Within LAK + Landauer transport, the metal-to-metal interface of fcc Ir(111) with an interfacial O dose of 27.8 × 10¹⁴ at/cm² (bottom layer first, close-packed rows kept parallel, leads in twinned orientation) (remark: the same calculation in r2SCAN missed its lab check on sharp joins of pure metals; an idealized interface) is found to have a specific resistance of 1.09 fΩ m², a mean electron reflection probability of 66.9 % and a conductance per area from the Landauer formula of 0.6158 ×10¹⁵ S/m².

Within PBEsol + Landauer transport, the (31-41) TB in hcp-Re (remark: the same calculation in r2SCAN missed its lab check) is found to have a specific resistance of 1.70 fΩ m², a mean electron reflection probability of 66.3 % and a conductance per area from the Landauer formula of 0.3897 ×10¹⁵ S/m².